DFT results

| Compound | Case | Functional | Remark | Result |
|---|---|---|---|---|
| gaseous WOF | name: fluorooxotungsten | B2GP-PLYP-D3(BJ)//ωB97X-D3(BJ) | not checked against measurements | vertical ionization potential 9.38 eV; adiabatic ionisation potential (AIP) 8.68 eV; EA (vertical) 1.73 eV |
| gaseous GaMe(tBu) | name: (tert-butyl)(methyl)gallium | ωB97M-V//ωB97X-D3(BJ) | not checked against measurements | vertical ionization potential 6.70 eV; adiabatic ionisation potential (AIP) 5.72 eV; EA (vertical) 0.71 eV; adiabatic electron affinity 1.12 eV; anion VDE 1.38 eV |
| gaseous IrHCl2 | name: dichlorohydridoiridium | B2GP-PLYP-D3(BJ)//ωB97X-D3(BJ) | not checked against measurements | vertical ionization potential 9.66 eV; adiabatic ionisation potential (AIP) 9.62 eV; EA (vertical) 2.80 eV; adiabatic electron affinity 2.95 eV; anion VDE 3.18 eV |
| gaseous RhF(OH) | name: fluoro(hydroxo)rhodium | B2GP-PLYP-D3(BJ)//ωB97X-D3(BJ) | not checked against measurements; spin-contaminated | vertical ionization potential 10.54 eV |
| gaseous In(NEtMe)2 | name: bis(ethylmethylamido)indium | PBE0-D3(BJ)//ωB97X-D3(BJ) | not checked against measurements | vertical ionization potential 6.64 eV; EA (vertical) 1.31 eV; adiabatic electron affinity 1.87 eV; anion VDE 2.04 eV |
| gaseous Mo(CO)4(PMe3) | name: tetracarbonyl(trimethylphosphine)molybdenum | r²SCAN-D4//ωB97X-D3(BJ) | not checked against measurements | vertical ionization potential 7.63 eV; adiabatic ionisation potential (AIP) 7.40 eV; EA (vertical) 1.29 eV; adiabatic electron affinity 1.55 eV; anion VDE 1.75 eV |
| gaseous NiCp(allyl) | name: (allyl)(cyclopentadienyl)nickel | B2GP-PLYP-D3(BJ)//ωB97X-D3(BJ) | not checked against measurements; the double hybrid and the other functionals disagree; spin-contaminated | vertical ionization potential 7.87 eV; anion VDE 1.73 eV |
| gaseous Si(NMe2)2(OH) | name: bis(dimethylamido)(hydroxo)silicon | r²SCAN-D4//ωB97X-D3(BJ) | not checked against measurements | vertical ionization potential 6.82 eV; adiabatic ionisation potential (AIP) 5.53 eV; EA (vertical) 0.19 eV; adiabatic electron affinity 0.91 eV; anion VDE 1.69 eV |
| gaseous PMe2(OSiMe3) | name: dimethyl(trimethylsiloxy)phosphine | B2GP-PLYP-D3(BJ)//ωB97X-D3(BJ) | not checked against measurements | vertical ionization potential 8.25 eV; adiabatic ionisation potential (AIP) 7.33 eV |
| gaseous Ir(MeCp)(CO) | name: carbonyl(methylcyclopentadienyl)iridium | ωB97M-V//ωB97X-D3(BJ) | not checked against measurements; a ground state's spin is unsure | vertical ionization potential 6.96 eV; adiabatic ionisation potential (AIP) 6.69 eV; EA (vertical) 1.20 eV; adiabatic electron affinity 1.48 eV |
| gaseous MgHCl | name: chlorohydridomagnesium | r²SCAN-D4//ωB97X-D3(BJ) | not checked against measurements | vertical ionization potential 10.55 eV; adiabatic ionisation potential (AIP) 10.26 eV; adiabatic electron affinity 0.66 eV; anion VDE 1.28 eV |
| gaseous CS2 | name: carbon disulfide | r²SCAN-D4//ωB97X-D3(BJ) | this method's mean absolute error is over its lab check's limit | vertical ionization potential 10.05 eV |
| gaseous GaHFCl | name: chlorofluorohydridogallium | CCSD(T)//ωB97X-D3(BJ) | - | vertical ionization potential 12.09 eV |
| gaseous InH(NMe2)2 | name: bis(dimethylamido)hydridoindium | B2GP-PLYP-D3(BJ)//ωB97X-D3(BJ) | not checked against measurements | vertical ionization potential 7.55 eV; adiabatic ionisation potential (AIP) 7.11 eV; adiabatic electron affinity 0.52 eV; anion VDE 1.52 eV |
| gaseous MoCp2Br2 | name: dibromobis(cyclopentadienyl)molybdenum | ωB97M-V//ωB97X-D3(BJ) | not checked against measurements | vertical ionization potential 6.90 eV; adiabatic ionisation potential (AIP) 6.72 eV; EA (vertical) 0.37 eV; EA_ad (anion is a loosely bound fragment complex) 1.87 eV; vertical detachment energy (VDE) of the anion as a loosely bound fragment complex 3.38 eV |
| gaseous Rh(O)H | name: hydridooxorhodium | PBE0-D3(BJ)//ωB97X-D3(BJ) | not checked against measurements | vertical ionization potential 9.23 eV; adiabatic ionisation potential (AIP) 9.06 eV; EA (vertical) 1.58 eV |
| gaseous AlMe(OAc) | name: (acetato)(methyl)aluminium | CCSD(T)//ωB97X-D3(BJ) | not checked against measurements | vertical ionization potential 7.07 eV; adiabatic ionisation potential (AIP) 6.00 eV; EA (vertical) 0.52 eV; adiabatic electron affinity 0.94 eV; anion VDE 1.41 eV |
| gaseous Ir(MeCp)(C2H4)2 | name: bis(ethylene)(methylcyclopentadienyl)iridium | PBE0-D3(BJ)//ωB97X-D3(BJ) | not checked against measurements | vertical ionization potential 7.33 eV; adiabatic ionisation potential (AIP) 6.83 eV |
| gaseous Pt(acac) | name: (acetylacetonato)platinum | B2GP-PLYP-D3(BJ)//ωB97X-D3(BJ) | not checked against measurements | vertical ionization potential 7.41 eV; adiabatic ionisation potential (AIP) 6.99 eV; EA (vertical) 0.92 eV; adiabatic electron affinity 1.18 eV; anion VDE 1.63 eV |
| gaseous ZnEt2(SMe2) | name: (dimethyl sulfide)diethylzinc | PBE0-D3(BJ)//ωB97X-D3(BJ) | not checked against measurements | vertical ionization potential 7.79 eV; adiabatic ionisation potential (AIP) 7.00 eV |
| gaseous PtOBr | name: bromooxoplatinum | r²SCAN-D4//ωB97X-D3(BJ) | not checked against measurements; a ground state's spin is unsure | vertical ionization potential 10.10 eV; adiabatic ionisation potential (AIP) 10.08 eV; EA (vertical) 2.76 eV; adiabatic electron affinity 3.38 eV |
| gaseous SbS2 | name: antimony disulfide | B2GP-PLYP-D3(BJ)//ωB97X-D3(BJ) | not checked against measurements | vertical ionization potential 9.23 eV; IP_ad (cation rearranges during geometry optimization) 7.47 eV; EA (vertical) 3.09 eV; adiabatic electron affinity 3.36 eV; anion VDE 3.52 eV |
| gaseous TaCl4 | name: tantalum tetrachloride | PBE0-D3(BJ)//ωB97X-D3(BJ) | not checked against measurements | vertical ionization potential 7.63 eV; adiabatic ionisation potential (AIP) 7.13 eV; EA (vertical) 1.56 eV |
| gaseous Ge(NH2)4 | name: tetraaminogermane | CCSD(T)//ωB97X-D3(BJ) | not checked against measurements | vertical ionization potential 9.33 eV; adiabatic ionisation potential (AIP) 8.69 eV |
| gaseous SeMe | name: methylselenium | CCSD(T)//ωB97X-D3(BJ) | not checked against measurements | vertical ionization potential 8.87 eV; adiabatic ionisation potential (AIP) 8.86 eV; EA (vertical) 1.69 eV; adiabatic electron affinity 1.72 eV; anion VDE 1.76 eV |
| gaseous SiMe(NHMe) | name: methyl(methylamido)silicon | B2GP-PLYP-D3(BJ)//ωB97X-D3(BJ) | not checked against measurements | vertical ionization potential 8.11 eV; adiabatic ionisation potential (AIP) 7.64 eV |
| gaseous Ti(OtBu)3 | name: tris(tert-butoxo)titanium | PBE0-D3(BJ)//ωB97X-D3(BJ) | not checked against measurements | vertical ionization potential 6.51 eV; adiabatic ionisation potential (AIP) 6.19 eV; EA (vertical) -0.10 eV; adiabatic electron affinity 0.00 eV; anion VDE 0.11 eV |
| gaseous SiH2(py) | name: dihydrido(pyridine)silicon | B2GP-PLYP-D3(BJ)//ωB97X-D3(BJ) | not checked against measurements | vertical ionization potential 6.87 eV; adiabatic ionisation potential (AIP) 6.28 eV; EA (vertical) 0.28 eV; adiabatic electron affinity 0.65 eV; anion VDE 0.89 eV |
| gaseous SnCl2Br2 | name: dibromodichlorotin | PBE0-D3(BJ)//ωB97X-D3(BJ) | not checked against measurements | vertical ionization potential 10.81 eV; adiabatic ionisation potential (AIP) 10.34 eV; EA (vertical) 1.56 eV; adiabatic electron affinity 2.63 eV; anion VDE 3.61 eV |
| gaseous ScCl3(PH3) | name: trichloro(phosphine)scandium | PBE0-D3(BJ)//ωB97X-D3(BJ) | not checked against measurements | vertical ionization potential 10.54 eV; adiabatic ionisation potential (AIP) 9.76 eV; EA (vertical) 0.49 eV; adiabatic electron affinity 1.13 eV; anion VDE 1.65 eV |
| gaseous MgCl(OH) | name: chloro(hydroxo)magnesium | CCSD(T)//ωB97X-D3(BJ) | not checked against measurements | vertical ionization potential 11.31 eV; adiabatic ionisation potential (AIP) 10.90 eV; EA (vertical) 0.21 eV; adiabatic electron affinity 0.65 eV; anion VDE 1.34 eV |
| gaseous Ge(O)H2 | name: dihydridooxogermanium | B2GP-PLYP-D3(BJ)//ωB97X-D3(BJ) | - | vertical ionization potential 10.23 eV |